DFT results

RPBE on r2SCAN geometries predicts that the recoil ejection of HfBr3 from the surface of amorphous HfO2 with 6.7 OH per 100 Å², then with 6.7 OH per 100 Å² replaced by Br (kick along the outward normal to the entire HfBr3 group with the ligands it shares with neighbours, 2 Hf–O and 1 Br–Hf surface bonds, Hf 2.07 Å beneath the top atom, cell area 1.19 nm², 0 K) (remark: not checked against measurements; a learned potential made the glass) has an energy to remove a neutral HfBr3 fragment to infinity without any relaxation of 6.94 eV.